Simulation summary

Task: estimate the r²SCAN result for LaAuAl₆ (P4/mmm).
Answer: nearest neighbours (Al–Al) 2.52 Å, nearest neighbours (Au–Al) 2.62 Å and nearest neighbours (La–Al) 3.36 Å

Q: What does r2SCAN+U+rVV10 give for K₃Ti₂Br₉ (P2₁)?
A: The nearest neighbours (Ti–Br) is 2.49 Å and the nearest neighbours (K–Br) is 3.31 Å.

Q: What does r²SCAN give for V12AuGa3 (Pmmm)?
A: The nearest neighbours (V–V) is 2.39 Å, the nearest neighbours (V–Ga) is 2.67 Å and the nearest neighbours (V–Au) is 2.69 Å.

Q: What does r²SCAN give for MnFe₃Ir₁₂ (P4/mmm)?
A: The nearest neighbours (Fe–Ir) is 2.69 Å, the nearest neighbours (Ir–Ir) is 2.69 Å and the nearest neighbours (Mn–Ir) is 2.69 Å.

Q: What does r²SCAN give for ZnZr₈N₄ (I4/m)?
A: The nearest neighbours (Zr–N) is 2.23 Å and the nearest neighbours (Zn–Zr) is 3.11 Å.

Task: estimate the r²SCAN result for Sr₂(AsO₄)Br (Pbcm).
Answer: nearest neighbours (As–O) 1.69 Å, nearest neighbours (Sr–O) 2.55 Å and nearest neighbours (Sr–Br) 3.12 Å

Task: estimate the r²SCAN result for ZrCu₂Zn₃ (P6/mmm).
Answer: nearest neighbours (Zn–Zn) 2.47 Å, nearest neighbours (Cu–Zn) 2.50 Å and nearest neighbours (Zr–Cu) 2.86 Å

Task: estimate the r2SCAN+rVV10 result for Cs₂BeSnSe₄ (Fddd).
Answer: nearest neighbours (Be–Se) 2.31 Å, nearest neighbours (Sn–Se) 2.51 Å and nearest neighbours (Cs–Se) 3.67 Å

Q: What does r²SCAN give for SiP2O7 (P-1)?
A: The nearest neighbours (P–O) is 1.51 Å and the nearest neighbours (Si–O) is 1.75 Å.

Q: What does r2SCAN+rVV10 give for PbIn₂NpCl₈ (P2/m)?
A: The nearest neighbours (Np–Cl) is 2.56 Å, the nearest neighbours (Pb–Cl) is 2.85 Å and the nearest neighbours (In–Cl) is 2.91 Å.

Task: estimate the r²SCAN result for Ni₄Rh₃Ir₂ (C2/m).
Answer: nearest neighbours (Ni–Rh) 2.54 Å and nearest neighbours (Ni–Ir) 2.58 Å

Task: estimate the r2SCAN+U result for Ba3CaNp2O9 (C2).
Answer: nearest neighbours (Np–O) 2.03 Å, nearest neighbours (Ca–O) 2.30 Å and nearest neighbours (Ba–O) 2.71 Å